At the vdW-DF2 level, Hf2ZrSe4S2 (Cm) (remark: doubtful: it includes the strain energy of another functional's geometry) shows a ΔH_mix relative to Hf2ZrS6 (Cm) and Hf2ZrSe6 (Cm) of 5.467 meV atom⁻¹.